First-principles data

At the PBEsol level, Cs$_{2}$RbAgF$_{4}$ (space group Immm) shows a static dielectric constant ε$_{0}$ of 9.

According to r2SCAN+D3(BJ), Cd$_{2}$ZrO$_{4}$ (space group Imma) has a static dielectric constant ε$_{0}$ of 17.

According to PBEsol, BaTe$_{3}$ (space group P-42$_{1}$m) (remark: doubtful: the cells may differ in a second way, such as a distortion that only some of them made, so their differences needn't come from the stated change) has a static dielectric constant ε$_{0}$ of 48.

At the PBEsol level, Li2Ta2SeS3 (space group P3m1) shows a static dielectric constant ε$_{0}$ of 15.

According to r2SCAN, SrLaAgS$_{3}$ (space group C2/m) has a static dielectric constant ε$_{0}$ of 16.

According to r2SCAN, SrAl$_{2}$Te$_{4}$ (space group P4/nbm) (-3% biaxial strain in the (110) plane, other dimensions held) has a static dielectric constant ε$_{0}$ of 10.

At the r2SCAN level, BaSiN2 (space group I-42d) (+2.4% biaxial strain in the (110) plane) shows a static dielectric constant ε$_{0}$ of 31.

According to r2SCAN, Ac$_{2}$NSeI (space group C2/m) has a static dielectric constant ε$_{0}$ of 13.

According to PBEsol, Li$_{2}$TiN$_{2}$ (space group P-3m1) has a static dielectric constant ε$_{0}$ of 107.

At the PBEsol level, Mg$_{2}$Cd$_{2}$Se$_{3}$S (space group P1) shows a static dielectric constant ε$_{0}$ of 10.

According to PBEsol, BaSrCa$_{2}$S$_{8}$ (space group P2) has a static dielectric constant ε$_{0}$ of 11.

According to PBEsol, KInMoWO$_{8}$ (space group P3m1) has a static dielectric constant ε$_{0}$ of 7.

At the r2SCAN level, Sr2OIBr (space group Ima2) (+1.5% biaxial strain in the (100) plane, other dimensions held) shows a static dielectric constant ε$_{0}$ of 11.

At the r2SCAN level, FrBe$_{2}$BO$_{3}$F$_{2}$ (space group R32) (+1% biaxial strain in the (0001) plane) shows a static dielectric constant ε$_{0}$ of 5.

According to PBEsol, Na$_{2}$InGaSe$_{4}$ (space group I-4) has a static dielectric constant ε$_{0}$ of 9.

At the r2SCAN level, Li$_{3}$PTeSe$_{3}$ (space group Cm) (-0.75% biaxial strain in the (100) plane) shows a static dielectric constant ε$_{0}$ of 8.

According to r2SCAN, Mg$_{2}$ZrS$_{2}$O$_{2}$ (space group Cm) has a static dielectric constant ε$_{0}$ of 13.

At the PBEsol level, CaZn7O8 (space group P3m1) (+2.25% biaxial strain in the (10-10) plane, other dimensions held) (remark: doubtful) shows a static dielectric constant ε$_{0}$ of 11.

At the r2SCAN level, MgLi2SiTe4 (space group I-42m) (+1% uniaxial strain along [100]) shows a static dielectric constant ε$_{0}$ of 8.

At the r2SCAN level, NaAuBaTe$_{2}$ (space group P2/c) shows a static dielectric constant ε$_{0}$ of 11.

According to PBEsol, CdMg$_{2}$S$_{2}$Se (space group Cmc2$_{1}$) has a static dielectric constant ε$_{0}$ of 8.

According to r2SCAN, Zn$_{3}$BiI$_{3}$ (space group Pm) (remark: doubtful) has a static dielectric constant ε$_{0}$ of 11.

At the LDA level, LiCa$_{4}$B$_{3}$N$_{6}$ (space group Im-3m) (on the lattice of LiSr4B3N6) shows a static dielectric constant ε$_{0}$ of 52.

At the r2SCAN level, Ga$_{2}$O$_{3}$ (space group Pnma) shows a static dielectric constant ε$_{0}$ of 8. Measurements on Ga2O3 (C2/m) find a static permittivity of 10 (approximate).

At the r2SCAN level, LaBiO$_{4}$ (space group I4$_{1}$/a) (remark: doubtful: two programs disagree under PBEsol) shows a static dielectric constant ε$_{0}$ of 36.

At the r2SCAN level, SrBeSbH (space group P3m1) shows a static dielectric constant ε$_{0}$ of 13.

According to PBEsol, LaLuV$_{2}$O$_{8}$ (space group I-4m2) (-0.5% biaxial strain in the (001) plane) has a static dielectric constant ε$_{0}$ of 13.

At the r2SCAN level, FrNa2AsS4 (space group I-42m) shows a static dielectric constant ε$_{0}$ of 7.

At the LDA level, AsSeCl (space group P3m1) (remark: doubtful) shows a static dielectric constant ε$_{0}$ of 35.

At the PBEsol level, Li$_{5}$H$_{4}$F (space group R-3m) shows a static dielectric constant ε$_{0}$ of 12.

At the PBEsol level, GaPOS$_{3}$ (space group P1) (-2.4% uniaxial strain along [001]) shows a static dielectric constant ε$_{0}$ of 8.

According to PBEsol, CaMg$_{5}$P$_{4}$ (space group P-3m1) has a static dielectric constant ε$_{0}$ of 18.